DFT results

HSE06 on r2SCAN geometries gives an O atom (bonded to 1 Ga and 2 Zn; to 1 In, 1 Ga and 1 Zn without the defect; 2.39 Å from the defect) at an O vacancy (charge +2; the missing O was bonded to 2 In and 2 Zn; nearest metals Zn at 1.8 Å, Zn at 2.1 Å, In at 2.3 Å, In at 2.7 Å and Ga at 3.3 Å) in a-In–Ga–Zn–O with cation ratio In:Ga:Zn = 2:1:1 (remark: such values missed their lab check; a learned potential made the glass; includes a lasting rearrangement of the glass) a ¹⁷O quadrupole coupling constant (C_Q) of -4.35 MHz.

r2SCAN+rVV10 on r2SCAN geometries predicts that an added La atom in organosilicate glass (SiCOH), methyl-to-silicon ratio 2:3 (averaged over cells with only the lowest-energy site of each counted) (remark: not checked against measurements; the glass is a bond-switching model) has an E(2+/1+) - E_VBM of 1.75 eV and an E(1+/0) - E_VBM of 4.96 eV.

ωB97M-V//ωB97X-D3(BJ) predicts that the gas-phase dissociation HfCp2⁻ → HfCp⁻ + Cp (remark: not checked against measurements; more diffuse functions might bind the anion more) has a reaction energy for dissociation at 0 K of 4.37 eV.

HSE06 on r2SCAN geometries gives an In atom (bonded to 6 O; 3.87 Å from the defect) at an O vacancy holding one H (charge -1; as H on metal; the missing O was bonded to 3 In and 1 Zn; nearest metals In at 1.7 Å, In at 2.0 Å, In at 2.3 Å, In at 3.5 Å and In at 3.9 Å) in a-In–Ga–Zn–O with cation ratio In:Ga:Zn = 10:1:1 (remark: such values missed their lab check, which had only other elements; a learned potential made the glass; it may ionize in a larger cell; metals trap two of the electrons, and in HSE06 such forms are almost never as stable as charge +1) a quadrupole coupling constant C_Q of ¹¹⁵In of -245 MHz.

CCSD(T)//ωB97X-D3(BJ) predicts that the gas-phase dissociative ionization e⁻ + MoF5Cl → MoF4Cl⁺ + F + 2 e⁻ (remark: not checked against measurements; some of this molecule's thresholds have a large triples correction) has a 0 K thermochemical threshold energy of 13.17 eV.

harmonic transition-state theory on rev-vdW-DF2 predicts that the reaction SiH3SiHSiH3* → SiH3SiH* + SiH3* on Co/Si-terminated CoSi2(110) (remark: this method missed its lab check on barriers; the barrier may be far too high, as the path may not begin at the reactant's lowest pose; no saddle, as the path falls straight to the products) has a 300 °C reverse rate constant per site at unit coverages, log10(k/s⁻¹) of 3.5.

PBEsol gives Ca at the Al position (Ca_Al) in wurtzite AlN (P6_3mc) (defect charge of -1) a distance between Ca and its 3 nearest N neighbours of 2.16 angstrom, a radial force constant kr between Ca and each of its 3 nearest N neighbours of 9.0 eV/Å², a distance between Ca and its 4th closest N neighbour of 2.23 angstrom and a k_stretch(Ca–N) for the 4th nearest N of 6.7 eV/Å².

HSE06-D3//r2SCAN+rVV10 gives GaEt3 adsorbed on bare α-quartz SiO2(0001), closed by siloxane bridges (molecular adsorption, coverage 0.70 nm⁻²) (remark: not checked against measurements) an adsorption energy (negative if bound) of -0.76 eV.